Calculated properties

The reaction Mo(CO)6 → Mo(CO)5* + CO* at a full inhibitor layer of hexafluoroacetylacetone (enol) (bound by Hhfac → C5HO2F6* + ½ H2; 2.8 per nm²), less one molecule per cell, on TiN(100) (clean surface) (supercell area of 1.78 nm²) was studied in r2SCAN+rVV10 (remark: its electronic state is in doubt), where its Bader charge on the reacting Ti atom in the transition state equals 1.88 e, its Bader charge on the reacting Mo atom in the transition state equals 1.43 e and its Bader charge on the reacting C atom in the transition state equals 1.05 e.
Within r2SCAN+rVV10, the reaction Hf(MeCp)2Me2 → C14H19Hf* + H* (by C-H scission; Hf(MeCp)2Me2 = dimethylbis(methylcyclopentadienyl)hafnium) on bare C54-TiSi2(001) (1.57 nm² cell) (remark: the slab has a lower form) is found to have a Bader charge on the reacting Ti atom in the transition state of 1.39 e, a Bader charge on the reacting Si atom in the transition state of -0.33 e, a Bader charge on the reacting C atom in the transition state of -0.43 e and a Bader charge on the reacting H atom in the transition state of -0.26 e.